DFT results

ordered Ga$_{0.8}$Al$_{0.2}$As$_{0.4}$Sb$_{0.6}$ in Imm2, no. 44 by CAM-B3LYP -> computed E$_g$ 3.46 eV
famatinite-type In$_{0.75}$Ga$_{0.25}$As by DFT (r2SCAN) -> cell volume per atom 27.0 Å³ per atom